First-principles data

Within r²SCAN, the wittichenite Cu$_{3}$BiS$_{3}$(010) surface (CuS-terminated, with Cu beneath) is found to have a surface formation energy of 0.40 J m⁻².
the orthorhombic C$_{8}$H$_{6}$Br$_{2}$CdN$_{4}$(001) surface in Cmcm, #63 (Br-terminated, with CdC$_{8}$N$_{4}$H$_{6}$ beneath) was studied in r2SCAN+rVV10, where its surface formation energy equals 0.24 J m⁻².
Within r²SCAN, the orthorhombic NiTmB$_{4}$(010) surface in Pbam, #55 (terminated by 2 B, with Tm beneath) is found to have a surface formation energy of 2.92 J m⁻².
The (100) surface of CaV3O7 in Pnma (ending in Ca over 2 O, O and 2 V) was studied in r2SCAN+U, where its surface formation energy equals 0.78 J m⁻².
The (011) face of orthorhombic NaGaBr$_{4}$ (sodium tetrabromogallate) in Pnma, #62 (Br-terminated, with Br and Br beneath) was studied in r2SCAN+rVV10, where its surface formation energy equals 0.12 J m⁻².
Within r2SCAN+rVV10, the monoclinic Bi$_{5}$La$_{6}$Te(10-1) surface in C2/m, #12 (Bi5La6Te-terminated, with Bi5La6Te beneath) is found to have a surface formation energy of 0.64 J m⁻².
Within r2SCAN+U, the trigonal Ni$_{2}$SrF$_{6}$(11-20) surface in P-31m, #162 (terminated by 2 F, with F beneath) is found to have a surface formation energy of 0.75 J m⁻².
Within r²SCAN, the cubic Zn$_{2}$Ta$_{3}$N(100) surface in P4$_{1}$32, #213 (terminated by a half-occupied layer of TaN, with Zn beneath) is found to have a surface formation energy of 2.83 J m⁻².